First-principles data

HfO2 (amorphous) on WS2 (monolayer), W atom (bonded to 5 S at 2.37 to 2.40 Å; 2.3 Å from the defect's centre; 3.0 Å into the monolayer WS2 from the other interface) at an S vacancy (charge 0; 1.5 Å into the monolayer WS2 from the interface) in a stack
functional: HSE06 on HSE06+D3(BJ) geometries
remark: one small model of the interface
tungsten partial atomic charge (IAO scheme, ground state): 0.39 e